DFT results

siderite (iron(II) carbonate) (on the r2SCAN+U structure) was studied in DFT-HSE06 (remark: on the structure from r²SCAN+U, of the electrons alone, at long wavelengths), where its refractive index equals 1.79 and its birefringence equals 0.232. In experiments on FeCO3 (R-3c), the refractive index is 1.79 (siderite, at 589 nm, mean of principal indices) and the size of the birefringence is 0.24 (siderite, at 589 nm).

Within PBE+D3, orthorhombic V2NaO5 (space group Pmmn) (remark: of the electrons alone, at long wavelengths) is found to have a refractive index of 2.73 and a birefringence of 1.32.

Within RPBE, rhombohedral beryllium orthosilicate (space group R-3) (remark: of the electrons alone, at long wavelengths) is found to have a refractive index of 1.69 and a birefringence of 0.0168. Experiment gives it a refractive index of 1.654 (phenacite, at 589 nm, single listed index) and a size of the birefringence of 0.016 (phenakite, single crystal, at 589 nm).

Within DFT-PBE, monoclinic CaTe2O5 (space group P21/c) (remark: of the electrons alone, at long wavelengths) is found to have a refractive index of 1.91 and a birefringence of 0.197.

Within PBE0, Bi2Mo3O12 (space group P21/c) (remark: of the electrons alone, at long wavelengths) is found to have a refractive index of 2.09 and a birefringence of 0.130.

Within DFT-PBE, euclase (BeAlSiO5H) (remark: of the electrons alone, at long wavelengths) is found to have a refractive index of 1.70 and a birefringence of 0.0192. In experiments on it, the refractive index is 1.65 (euclase, single crystal, at 589 nm, single value for birefringent crystal) and the size of the birefringence is 0.019 (euclase, single crystal, at 589 nm).

Within DFT (LDA), bixbyite In2O3 (space group Ia-3) (remark: of the electrons alone, at long wavelengths) is found to have a refractive index of 2.19 and a birefringence of 0.000. In experiments on In2O3 (Ia-3), the refractive index is 2.05 (298 K, at photon energy near the band gap).

Within HSE06+D3, trigonal barium nickel tantalate (space group P-3m1) (remark: of the electrons alone, at long wavelengths) is found to have a refractive index of 2.09 and a birefringence of 0.0121.

Within r2SCAN with independent particles and HSE06's gap, at long wavelengths, wurtzite zinc monosulfide (space group P63mc) (on the r2SCAN structure) is found to have a refractive index of 2.28 and a birefringence of 0.0170. Experiment gives ZnS (phase not stated) a refractive index of 2.37 (mean index). Experiment gives ZnS (wurtzite, P63mc) a size of the birefringence of 0.02.

Gd-211 (Gd-211) was studied in HSEsol (remark: of the electrons alone, at long wavelengths), where its refractive index equals 2.10 and its birefringence equals 0.0633.

chalcocyanite (cupric sulfate) (on the r2SCAN+D4 structure) was studied in DFT-HSE06 (remark: on the structure from r²SCAN+D4, of the electrons alone, at long wavelengths), where its refractive index equals 1.74 and its birefringence equals 0.0204. As measured, it has a refractive index of 1.733 (chalcocyanite, at 589 nm).

Within HSEsol, C-type scandium sesquioxide (remark: of the electrons alone, at long wavelengths) is found to have a refractive index of 1.99 and a birefringence of 0.000. When it is measured, the refractive index is 1.994 (at 589 nm).